First-principles data

MnFeSiO4 (Imma) was studied in r2SCAN+U, where its maximum local magnetic moment equals 4.22 μB, its μ_0M_s equals 0.00 T and its energy of the lowest non-ferromagnetic order relative to the ferromagnetic state equals -23 meV per magnetic atom.

Within r2SCAN+U, Ag2AlCrO4 (R-3m) is found to have a maximum local magnetic moment of 2.40 μB, a μ_0M_s of 0.00 T and an energy of the lowest non-ferromagnetic order relative to the ferromagnetic state of -20 meV per magnetic atom.

Within r2SCAN, FeCoAs (P4/nmm) is found to have a maximum local magnetic moment of 3.14 μB, a μ_0M_s of 1.32 T, an absolute value of the spin polarization at EF of 15 % and an energy of the lowest non-ferromagnetic order relative to the ferromagnetic state of 19 meV per magnetic atom.

Within r2SCAN+rVV10, K2CuMnCl6 (P4/m) is found to have a maximum local magnetic moment of 4.15 μB, a μ_0M_s of 0.20 T, an absolute value of the spin polarization at EF of 100 % and an energy of the lowest non-ferromagnetic order relative to the ferromagnetic state of 8.7 meV per magnetic atom.

CrF3 (Fddd) was studied in r2SCAN+rVV10, where its maximum local magnetic moment equals 2.41 μB, its μ_0M_s equals 0.68 T and its energy of the lowest non-ferromagnetic order relative to the ferromagnetic state equals 3 meV per magnetic atom. In the lab, CrF3 (R-3c) shows an ordered moment of 3 μB (for Cr, 4.2 K).

Within r2SCAN, MgMnN2 (R-3m) is found to have a maximum local magnetic moment of 2.56 μB, a μ_0M_s of 0.00 T and an energy of the lowest non-ferromagnetic order relative to the ferromagnetic state of -38 meV per magnetic atom.

Fe3Co2Ir3 (R-3m) was studied in r2SCAN, where its maximum local magnetic moment equals 3.29 μB, its μ_0M_s equals 1.84 T, its absolute value of the spin polarization at EF equals 70 % and its energy of the lowest non-ferromagnetic order relative to the ferromagnetic state equals 47 meV per magnetic atom.

Within r2SCAN+U, LiFeBO3 (P63/m) is found to have a maximum local magnetic moment of 3.33 μB, a μ_0M_s of 0.00 T and an energy of the lowest non-ferromagnetic order relative to the ferromagnetic state of -4 meV per magnetic atom.

PtVO4 (I41md) was studied in r2SCAN+rVV10, where its maximum local magnetic moment equals 0.83 μB, its μ_0M_s equals 0.00 T and its energy of the lowest non-ferromagnetic order relative to the ferromagnetic state equals -7 meV per magnetic atom.

Within r2SCAN, MgCrF3 (Pm-3m) is found to have a maximum local magnetic moment of 4.40 μB, a μ_0M_s of 0.97 T, an absolute value of the spin polarization at EF of 100 % and an energy of the lowest non-ferromagnetic order relative to the ferromagnetic state of 11 meV per magnetic atom.

UIr2As2 (P4/nmm) was studied in r2SCAN, where its maximum local magnetic moment equals 2.47 μB, its μ_0M_s equals 0.00 T, its absolute value of the spin polarization at EF equals 0.0 % and its energy of the lowest non-ferromagnetic order relative to the ferromagnetic state equals -54 meV per magnetic atom.

Within r2SCAN+U, Co4Sb2O7 (R3m) is found to have a maximum local magnetic moment of 2.54 μB, a μ_0M_s of 0.00 T and an energy of the lowest non-ferromagnetic order relative to the ferromagnetic state of -50 meV per magnetic atom.